Calculated properties

1. ZnAs2O4 in #62: a learned potential, on slabs that it relaxed and DFT didn't average surface energy of the equilibrium crystal shape from slabs relaxed with a machine-learned potential rather than DFT 0.42 J/m^2, surface area share of the dominant form in the equilibrium morphology (slabs relaxed by ML potential, not DFT) 45 %, flatness of the equilibrium crystal shape from slabs relaxed with a machine-learning potential rather than DFT 1.07, equilibrium morphology elongation (slabs optimised with an ML potential, not with DFT) 1.96, sphericity Ψ of the Wulff construction from slabs optimized with a machine-learned interatomic potential and not with DFT 0.87